Within HSE06 (partly with r2SCAN force constants) + T-matrix and Boltzmann transport, a vanadium-for-In substitution in zinc-blende InP in #216 (neutral, 2 unpaired electrons, 1e20 defects/cm³) (remark: the same calculation in r2SCAN missed its lab check; leaves out scattering by the defect's spin or reorientation) is found to have a lattice thermal conductivity κ_L at 300 K for a boundary mean free path of 20 nm of 4.11 W/(m·K), a lattice thermal conductivity κ_L at 300 K for a boundary mean free path of 100 nm of 9.69 W/(m·K) and a lattice thermal conductivity κ_L at 300 K for a boundary mean free path of 1000 nm of 21.6 W/(m·K).